DFT results

* α-cristobalite SiO2(101) with 4.9 Si-H per nm², butanethiol adsorbed, 1.63 nm² cell: r2SCAN+rVV10 (remark: not checked against measurements) energy change on adsorption of the intact molecule (negative if bound) -0.42 eV